We ran r2SCAN+rVV10 on the IrO<sub>2</sub>/o-HfO<sub>2</sub>/IrO<sub>2</sub> stack in short circuit ((001)-oriented Pca2_1 film, O-terminated (100) electrodes) (8 cation planes thick, rutile IrO2 strained to fit the film, abrupt single-domain model, polarization counted from cubic fluorite, at the interface that the polarization points away from) (remark: not checked against measurements; the electrode is strained by up to 5.1%; the film became distorted at an interface; the film reconstructed here) and found that its areal density of contacts from the film's Hf to the electrode's Ir is 14.0 per nm², its shortest length of contacts from the film's Hf to the electrode's Ir is 2.89 Å and its mean length of contacts from the film's Hf to the electrode's Ir is 3.31 Å. When polar o-phase (Pca21) HfO<sub>2</sub>(001) with IrAl(110) top and bottom contacts shorted together (8 cation planes thick, CsCl-type IrAl strained to fit the film, abrupt single-domain model, polarization counted from cubic fluorite, at the interface that the polarization points toward) is calculated with r2SCAN+rVV10 (remark: not checked against measurements), the areal density of contacts from the film's Hf to the electrode's Ir is 12.7 per nm², the shortest length of contacts from the film's Hf to the electrode's Ir is 2.76 Å, the mean length of contacts from the film's Hf to the electrode's Ir is 3.09 Å, the areal density of contacts from the film's Hf to the electrode's Al is 14.0 per nm², the shortest length of contacts from the film's Hf to the electrode's Al is 2.91 Å and the mean length of contacts from the film's Hf to the electrode's Al is 3.13 Å. When ferroelectric orthorhombic (Pca2_1) Hf<sub>0.5</sub>Zr<sub>0.5</sub>O<sub>2</sub>(111) sandwiched between short-circuited Ir(111) electrodes (8 cation planes thick, ordered alloy, fcc Ir strained to fit the film, abrupt single-domain model, polarization counted from cubic fluorite, at the interface that the polarization points toward) is calculated with r2SCAN+rVV10 (remark: not checked against measurements), the areal density of contacts from the film's Hf to the electrode's Ir is 13.3 per nm², the shortest length of contacts from the film's Hf to the electrode's Ir is 2.95 Å and the mean length of contacts from the film's Hf to the electrode's Ir is 3.28 Å.